Computed values

Q: What does PBEsol give for the Cr-Mn-Ni compound CrMn2Ni (space group P4/mmm, no. 123) (remark: doubtful: the average over energy may be far from the value at the Fermi level itself, and can even change the other way)?
A: The spin polarisation in the vicinity of the Fermi level is -25.23 %.

Task: estimate the r2SCAN+rVV10 result for platinum niobium telluride (PtNb2Te6) (space group C2/m, no. 12).
Answer: average layer spacing d_avg 6.774 Å